Simulation summary

[r2SCAN] tetragonal Pt7SnSi2(116) surface (I4/mmm) (remark: on (116), with the saddle 0.98 eV below the gas): r²SCAN barrier height E_b for dissociative chemisorption of gaseous H2S = 0.00 eV
[r2SCAN] L10 NiPt (P4/mmm), (101) surface (remark: on (101), with the saddle 0.48 eV below the gas): r²SCAN barrier height E_b for dissociative chemisorption of gaseous H2S = 0.00 eV
[r2SCAN] VCo2Ni (R-3m), (0001) surface (remark: on the VNi3 side of (0001), with the saddle 0.51 eV below the gas): r²SCAN barrier height E_b for dissociative chemisorption of gaseous H2S = 0.00 eV
[r2SCAN] orthorhombic Pd3Bi(100) surface (Pmma) (remark: on the first side of (100), with the saddle 0.46 eV below the gas): r²SCAN barrier height E_b for dissociative chemisorption of gaseous H2S = 0.00 eV